DFT results

[r2SCAN+rVV10] amorphous hydrogenated silicon-rich nitride (SiN:H) with 13 atomic percent hydrogen (simulation cell Si52N56H16), reaction Si-H + HF → Si-F + H2 of one molecule with one Si-H bond, at one 1.48 Å bond picked as typical, with the attacked Si bonded to 1 H, 2 N and 1 Si, and the leaving H to 1 Si, with the molecule beside it, before it reacts (remark: the glass is a bond-switching model): distance between the attacked Si and the leaving H = 1.48 Å, d(Si–F) between the attacked atom and the F from the molecule = 3.69 Å, F–H distance (F from the molecule, H the transferred atom) = 0.99 Å, separation between the leaving and transferred hydrogen atoms = 2.65 Å
[LAK on r2SCAN geometries] In-Ga-Zn oxide (amorphous, 3:1:2 metal atomic ratio), Ga atom (bonded to 4 O; 3.50 Å from the defect) at an O vacancy holding two H (charge +2; as one H on metal and a hydroxyl; the missing O was bonded to 2 In and 1 Ga; nearest metals Ga at 1.8 Å, In at 2.2 Å, In at 2.4 Å, Ga at 3.4 Å and Zn at 3.5 Å) (remark: such values missed their lab check; a learned potential made the glass; the sign means little, as η is near 1): ⁷¹Ga C_Q = 11.1 MHz
[PBEsol] B5Cu3Pt9 [P-62m, #189], r2SCAN-relaxed structure: G/A (ballistic) across (0001) = 0.493 ×10¹⁵ S/m², G/A (ballistic) across (10-10) = 0.163 ×10¹⁵ S/m², G/A (ballistic) across (11-20) = 0.159 ×10¹⁵ S/m², G/A (ballistic) across (10-11) = 0.462 ×10¹⁵ S/m²
[LDA] MoS2/WS2/WS2 van der Waals heterostructure (bottom/middle/top) in the AbA/CaC/AbA configuration, stacking notation starts at the bottom, capitals mark anions, common in-plane lattice imposed on the layers (remark: not checked against measurements; the LDA lacks long-range dispersion): interlayer binding energy per interface = 12.25 meV Å⁻²
[r2SCAN+rVV10 on r2SCAN geometries] an extra Ru atom in amorphous Si3N4, charge -1, Fermi level at mid-gap, mean over cells' lowest sites (remark: not checked against measurements; a learned potential made the glass; the guest binds to a flaw of the glass in some cells): formation energy with μ_Ru = E(bulk Ru) = 2.33 eV, insertion energy relative to an isolated Ru atom = -4.34 eV
[HSE06 ΔSCF on r2SCAN+rVV10 geometries] hydroxylated α-Al2O3(0001) surface with 15.3 bridging OH groups per nm², C atom (in C2H6In; bonded to 3 H and In; one of 2 alike) of the adsorbed product of the step O-H* + InMe3 → O-InMe2* + CH4, adsorption density 0.73 nm⁻² (remark: its lab check passed, but had no case like this; the product may have lower forms): C 1s core-electron binding energy (CEBE) from the adsorbate-free substrate's vacuum level on a scale anchored to one measured line = 288.22 eV
[RPBE//rev-vdW-DF2] decomposition of adsorbed SiCl2I2 to adsorbed SiClI2 and adsorbed Cl on silicon-terminated TiSi(210) (indexed with b < c < a) (remark: an adsorbate has partly split; it probably has a faster way to split; no saddle was found on the path): energy barrier of the proposed pathway from the adsorbed reactant = 0.14 eV
[r²SCAN] non-crystalline InGaZnO4 formed by cooling at 3 kelvin per picosecond, O atom (neighbours Ga at 1.81 Å (which has 3 O), Zn at 1.89 Å (4 O), In at 2.16 Å (6 O); 2.97 Å from the defect) at an O vacancy (charge +1; the missing O was bonded to 1 In, 1 Ga and 2 Zn; nearest metals Ga at 1.8 Å, Zn at 2.1 Å, Zn at 2.5 Å, In at 2.6 Å and Ga at 3.5 Å) (remark: not checked against measurements; a learned potential made the glass; it may ionize in a larger cell; this form is never the stable one in HSE06): ¹⁷O Fermi contact term = -43.8 MHz, ¹⁷O hyperfine tensor eigenvalue closest to zero = -34.7 MHz, intermediate-magnitude principal component of the oxygen-17 hyperfine interaction = -35.3 MHz, largest-magnitude principal value of the ¹⁷O hyperfine tensor = -61.2 MHz
[PBE0-D3(BJ)/SMD//B3LYP-D4 with 12 explicit outer waters] ligand substitution [Cu(H2O)6]²⁺ + C7H5O2⁻ ⇄ [Cu(C7H5O2)(H2O)5]⁺ + H2O in aqueous medium, ligand, in any protonation state: benzoate (remark: the same calculation in ωB97M-V/SMD missed its lab check; the method's mean absolute error on like measurements is 2.2 log units): common logarithm of the equilibrium binding constant at 25 °C = 6.9
[optB88-vdW//rev-vdW-DF2] reaction AlH(EtCp)* → AlH* + (EtCp)* on Al-terminated RuAl(100) (remark: the same calculation in rev-vdW-DF2 missed its lab check; DFT didn't follow the whole path): activation energy from the adsorbed reactant = 0.41 eV
[transition-state theory on ωB97M-V//r2SCAN+rVV10] methylated amorphous SiO2 (a model of SiOCH), with 2.8 Si-CH3 and 1.4 OH per nm², tetrakis(dimethylamido)hafnium adsorbed, 1.45 nm² cell, gas at 10 Pa (remark: not checked against measurements; one patch of a glass that a learned potential made; the slab may have a lower form): log10 of the equilibrium site occupancy (fraction of sites) by the intact molecule at 250 °C, neglecting reactions = -6.5
[r2SCAN-D4/SMD//B3LYP-D4] breaking of the zinc–oxygen bond by aqueous HF2⁻ in the Zn(OH)(H2O)2–OGa(OH)2(H2O) cluster model of indium, gallium, zinc or tin oxide (for example IGZO or ITO), 3 additional explicit waters, etchant concentration 1 mol/L, via initial coordination of the entering group to the metal (remark: this method missed its lab check; the metal has fewer neighbors than in many solids, so may react far more easily than its film; the metal may hold too few waters; ωB97M-V's barriers on metals are below measured ones; forms with a further bridge, which can be much lower, were left out): ΔG‡ at 25 °C (maximum rise in G from the reactants or any prior minimum) = 12.9 kJ mol⁻¹, log10(k_Eyring/s⁻¹) per bond at 25 °C with 1 mol/L etchant = 10.5
[ωB97X-D3(BJ)] transition state of the gas-phase reaction Ru(C2H5)Cp(CO)2 + SiH(NH2)3 → RuHCp(CO)2 + Si(NH2)3(CH2CH3), singlet path; second reactant: a molecular model of a hydride on nitride; surface modeled: silicon nitride: abs(ν_imag) = 106 cm-1, length of the additional Ru-Si bond between the two reactants = 2.49 Å, MBO of the extra Ru–Si bond between the two reactants = 0.53, sum of Hirshfeld charges on the atoms of the first reactant = -0.04 e
[PBEsol ΔSCF on r2SCAN+rVV10 geometries] clean C54 TiSi2(001) surface, C atom (bonded to 2 H, C and Al; one of 2 alike) of intact adsorbed AlEt3, adsorption density 0.64 nm⁻² (remark: not checked against measurements; the thin slab distorts; the surface is metastable, as it has a lower form): core-level C 1s binding-energy shift (relative to C bonded to 2 H, C and Al in gaseous AlEt3, after adding the adsorbate-free surface's work function) = -1.86 eV
[PBE0-D3(BJ)//ωB97X-D3(BJ)] ion-pair production in the gas phase (e + GeH4 → GeH3⁺ + H⁻ + e) (remark: not checked against measurements): thermochemical onset at 0 K = 10.89 eV
[scalar-relativistic r2SCAN] neutral Fe atom interacting with a neutral As atom in vacuum, most stable electronic state found, E = 0 for the dissociated atoms (remark: not checked against measurements): interaction energy at a separation of 1.2 Å = 37.67 eV, interaction energy at a separation of 1.3 Å = 22.90 eV, interaction energy at a separation of 1.4 Å = 13.28 eV, interaction energy at a separation of 1.5 Å = 7.202 eV, interaction energy at a separation of 1.6 Å = 3.389 eV, interaction energy at a separation of 1.8 Å = -0.568 eV